Calculated properties

Within RPBE at r2SCAN's lattice, a Si atom occupying an Al lattice site complexed with a Zn atom occupying an Al lattice site in wurtzite AlN (C1 geometry, q = 0) is found to have a mean distance from Si to 4 N neighbours (for the defect's Si) of 1.775 Å.